Calculated properties

Crystal  Symmetry  System  Functional  Remark  Result  expt.
gaseous Nb(SH)  -  name: (sulfanyl)niobium  PBE0-D3(BJ)//ωB97X-D3(BJ)  not checked against measurements  vertical IP 7.08 eV; first adiabatic ionization energy 7.06 eV; vertical electron affinity 0.71 eV  -
amorphous Al2O3 with 7.2 OH per nm²  -  reaction O-H* + SnCl4 → O-SnCl3* + HCl, 1.11 nm² cell  HSE06-D3(BJ)//r2SCAN+rVV10  r2SCAN+rVV10 missed its lab check on barriers; one patch of a glass that a learned potential made; other bonds change too; the products lie above the transition state; the slab has a lower form  ΔE‡ (from the adsorbed state) 0.59 eV; transition-state energy relative to the separated reactants -1.06 eV  -
alpha-quartz SiO2  -  sulfur substituting for oxygen complexed with interstitial hydrogen (S_O–H_i), charge +1, atom: Si with 3 O at 1.59 to 1.60 Å and 1 S at 2.19 Å, 2.2 Å from the defect  PBEsol ΔSCF on r2SCAN geometries  such values missed their lab check; the frozen core may make Si's shifts 10 to 20% too large  Si 2p core-level shift relative to the perfect crystal 1.09 eV  -
an adlayer of cod on Rh(111)  -  1.57 nm² cell, cod: 1,5-cyclooctadiene  RPBE//rev-vdW-DF2  not checked against measurements; a forced packing, past saturation  coverage-averaged adsorption energy at 3.8/nm², per adsorbate, negative when stable 1.08 eV; coverage-averaged adsorption energy at 4.5/nm², per adsorbate, negative when stable 2.33 eV  -
dissociation of adsorbed HCO into adsorbed CO and H on Co(0001)  -  -  optB88-vdW//rev-vdW-DF2  the same calculation in rev-vdW-DF2 missed its lab check; the saddle is mainly another motion than the bond's breaking  E_a from the adsorbed reactant 0.18 eV  -
isolated system of one neutral cobalt atom and one neutral xenon atom  -  lowest state identified, atoms colliding head-on, vs. initial relative kinetic energy  scalar-relativistic MP2  not checked against measurements; far from CCSD(T), as second order isn't enough  classical turning point at 10 eV 1.599 Å  -
La substituting for Hf in a stack of amorphous HfO2 sandwiched between Ti3AlC(001) electrodes  -  N = 7.2×10¹³ cm⁻², a-HfO2 site coordinated to 7 O, 9.3 Å from the electrode's outermost plane at interface 1  HSE06 hybrid DFT  one site in one model; includes a wider rearrangement of the stack; run without spin; a hybrid's energy for a metal is a doubtful reference; not checked against measurements  defect formation energy at the Fermi energy of the electrode relative to double-hcp lanthanum and hcp hafnium 1.12 eV  -
acetone adsorbed on amorphous HfO2 with 6.7 OH per nm²  -  adsorbed without dissociation, 0.84/nm²  ωB97M-V//r2SCAN+rVV10  not checked against measurements; one small patch, and a learned potential made the glass; a bond of the surface opens  adsorption energy, negative when adsorption is favourable -1.08 eV  -
non-crystalline InGaZnO4 carrying 6.9 OH per nm² of surface  -  Ta atom (bonded to 5 Cl, and to O of the surface) of intact adsorbed TaCl5, at a coverage of 0.86/nm²  PBEsol ΔSCF on r2SCAN+rVV10 geometries  not checked against measurements; one small patch, and a learned potential made the glass; the surface is metastable, as it has a lower form; at best metastable, as a reacted form is lower; a bond of the surface opens; less sure, as electrons probably drifted into a level that the hole pulls down; less sure for a transition metal in a compound  E_B(Ta 4f7/2) − E_B(Ta 4f7/2 of Ta bonded to 5 Cl in gas-phase TaCl5) -2.52 eV  -
dissociation of adsorbed SiH2I into adsorbed SiHI and H on Mo(110)  -  -  RPBE//rev-vdW-DF2  -  E_a from the adsorbed reactant 0.11 eV  -
Si(100)-(2×1):F with one F per dimer atom  -  etch step (*Si)2(*SiF)Si• + NF3(g) → (*Si)2(*SiF)SiF + NF2(g) (the dangling bond taking F from NF3), simulation box with 1.18 nm² in-plane area  HSE06-D3(BJ)//r2SCAN+rVV10 with a CCSD(T) cluster correction  not checked against measurements  adsorption energy E_ads before reaction (negative = exothermic) -0.13 eV; E(separated products) − E(separated reactants) -3.24 eV; reaction energy from separated reactants to adsorbed products -3.34 eV; desorption energy of the gas-phase product 0.10 eV  -
the Σ59 (553)[1-10] symmetric tilt grain boundary in CsCl-type RuAl  -  -  DFT (PBEsol)  not checked against measurements  W_sep (work of separation) 4.56 J m⁻²  -
wurtzite AlN co-doped with Ga (16.7% of cation sites) and Lu (16.7% of cation sites)  -  fully relaxed Al32Ga8Lu8N48 supercell, one special quasi-random structure  r2SCAN+rVV10  this method missed its lab check  kt² 9.2 %  -
magnesium- and oxygen-doped cubic rocksalt GaN (8.33% of cation sites and 8.33% of anion sites, respectively)  -  fully relaxed Ga44Mg4N44O4 supercell, one special quasi-random structure  DFT (PBEsol)  the same calculation in r2SCAN+rVV10 missed its lab check  ΔE vs. wurtzite (B4) 711.7 meV per formula unit  -
cyclo[C(CH2CH3)CH2CH2CH2CH2]* + * → cyclo[C(CH2CH3)CH2CH2CH2CH]* + H* over Ir(111)  -  -  rev-vdW-DF2  -  stretched C-H bond length in the TS geometry (bond breaking) 1.41 Å; imaginary frequency of the transition state (magnitude, rigid slab) 542 cm-1; net QTAIM charge on the adsorbate in the transition state 0.04 e; ΔZPE‡ (forward) -0.12 eV  -
a free-standing (110) film of 4 cation layers cut from α-PbO2-type (Pbcn) TiO2  -  indexed on a 4.5 × 5.5 × 4.9 Å cell, bare  r2SCAN on r2SCAN+rVV10 geometries  not checked against measurements  surface formation energy (mean of both faces) 1.2 J m⁻²; magnitude of the vacuum-level offset between the two faces 0.00 eV  -
Sb-substituted SnO2 (P42/mnm, Sn-site dopant fraction x = 6.25%, N_Sb = 1.7×10²¹ cm⁻³)  -  without spin-orbit coupling, periodic arrangement of neutral dopant atoms, undoped bulk r2SCAN cell dimensions  LAK on r2SCAN geometries  the same calculation in HSE06 missed its lab check  absorption-edge blueshift of the pristine host in the rigid-band approximation (RBA) at equivalent electron doping 1.776 eV; electron optical mass (pristine host, rigid-band model, same carrier concentration) 0.454 mₑ; unscreened ħω_p (undoped host, rigid bands, same electron concentration) 2.29 eV  -
gaseous MoO2Me  -  name: methyldioxomolybdenum  B2GP-PLYP-D3(BJ)//ωB97X-D3(BJ)  not checked against measurements  vertical IP 8.50 eV; first adiabatic ionization energy 8.30 eV; vertical electron affinity 1.38 eV  -
C  Fd-3m  -  r2SCAN + Boltzmann transport (3- and 4-phonon and isotope scattering)  only informally compared with measurements  lattice thermal conductivity κ_L at 200 K 5080 W m-1 K-1; lattice thermal conductivity κ_L at 300 K 2340 W m-1 K-1; lattice thermal conductivity κ_L at 400 K 1590 W m-1 K-1; lattice thermal conductivity κ_L at 600 K 983 W m-1 K-1  thermal conductivity 2000 W/(m K) (diamond, type I)
the gas-phase dissociative ionization e⁻ + Si(OtBu)2 → Si(OtBu) + OtBu⁺ (rearranged) + 2 e⁻  -  -  r2SCAN-D4//ωB97X-D3(BJ)  not checked against measurements  thermochemical threshold at 0 K 10.48 eV  -
dissociative electron attachment to gas-phase GeO(OH) yielding Ge(OH)⁻ + O  -  -  CCSD(T)//ωB97X-D3(BJ)  not checked against measurements  thermochemical threshold at 0 K 3.51 eV  -
gaseous TiCl(NMe2)⁻  -  anion of: chloro(dimethylamido)titanium  ωB97M-V//ωB97X-D3(BJ)  a ground state's spin is unsure  multiplicity of the electronic ground state 2  -
In-O bond breaking by HF2⁻(aq) in In2O3 modeled as an In(OH)2(H2O)-OIn(OH)2(H2O) cluster  -  extra explicit waters: 3, etchant: 1 M, path: new group binds to the metal first  ωB97M-V/SMD//B3LYP-D4  this method missed its lab check; the metal has fewer neighbors than in many solids, so may react far more easily than its film; the metal may hold too few waters; ωB97M-V's barriers on metals are below measured ones; forms with a further bridge, which can be much lower, were left out  gas-phase electronic energy component of the Gibbs free energy of activation at 25 °C 58.8 kJ mol⁻¹; ΔΔG‡_solv (continuum model, 25 °C) -17.6 kJ mol⁻¹; ΔZPVE term in ΔG‡ (25 °C) -4.8 kJ mol⁻¹; thermal contribution to the activation enthalpy (excluding zero-point energy) at 25 °C 0.0 kJ mol⁻¹; entropic contribution (−TΔS‡) to the Gibbs free energy of activation at 25 °C -1.4 kJ mol⁻¹  -
Cu  Fm-3m, #225  Pd_Cu at the 60° 1/2⟨110⟩ dislocation, 1/2⟨110⟩(111) slip system, dislocation line along ⟨110⟩, one defect every 7.6 Å along the dislocation  DFT (PBEsol)  -  Pd nearest-neighbour distance in bulk 2.55 Å; Löwdin charge of Pd in the bulk -0.21 e  -